Computed values

alpha-LiAlO2 (space group R-3m), (11-20) surface, 5.6 Å film
functional: PBE
electron affinity χ: 2.54 eV

BiSb3Se3Te3 (space group Cm), sheet, 1 layer
functional: PBE+D3(BJ)
remark: doubtful
electron affinity χ: 4.64 eV